Within rev-vdW-DF2//r2SCAN+rVV10, the reaction N-H* + Ru(PhEt)(Et-chd) → N-Ru(Et-chd)(PhEt·H)* (Ru(PhEt)(Et-chd) = (1-ethyl-1,4-cyclohexadiene)(ethylbenzene)ruthenium) at a full inhibitor layer of acetylacetone (enol) (bound by Hacac + NH2* → C5H7O2* + NH3; 3.4 per nm²) on amorphous Si3N4 with 4.3 NH2 and 4.3 NH per nm² (1.16 nm² cell) (remark: not checked against measurements; from a constrained structure, not a true saddle; its edge-sharing tetrahedra may be unusually reactive; one patch of a glass that a learned potential made; the slab has a lower form) is found to have a transition-state energy referenced to the reactants at infinite separation of 7.42 eV and a change in transition-state energy due to the inhibitor (inhibited − uninhibited, most favorable site on each) of 6.37 eV.